First-principles data

Formula	Case	Functional	Remark	E_B(Ti 2p3/2) (E_F = 0, calibrated to one experimental line) [eV]
clean (100)-oriented TiN surface	surface Ti atom (bonded to 5 N, and to F of the adsorbate; 0.1 Å above the adsorbate-free surface's top heavy atom; one of 4 alike) beside reacted SF6 (split into F2S (with no bond to the surface) and 4 × F (on Ti)), adsorbed at an areal density of 0.86/nm²	PBEsol ΔSCF on r²SCAN+rVV10 geometries	its lab check passed, but had no case like this; its calibration, in a metal, may not carry over; other products may be lower	455.56
pristine (001) facet of C54-type TiSi2	surface Ti atom (bonded to 8 Si, and to O of the adsorbate; level with the adsorbate-free surface's top heavy atom; one of 2 alike) beside intact adsorbed EtCOOH, adsorbed at an areal density of 0.64/nm²	PBEsol ΔSCF on r²SCAN+rVV10 geometries	its lab check passed, but had no case like this; the thin slab distorts; the surface is metastable, as it has a lower form; its calibration, in a metal, may not carry over; a bond of the surface opens	453.88